We ran r²SCAN on ZrIrPdSn (F-43m, no. 216) and found that its density of states at the Fermi energy is 0.63 per eV per atom.
When tetragonal BaNi2As2 (I4/mmm, no. 139) is calculated with r²SCAN, the density of states at the Fermi energy is 0.70 per eV per atom.
When Pd5Pb3 (C2/c, no. 15) is calculated with r²SCAN, the density of states at the Fermi energy is 0.54 per eV per atom.
When Nb2RuSi2 (C2/m, no. 12) is calculated with r²SCAN, the density of states at the Fermi energy is 0.39 per eV per atom.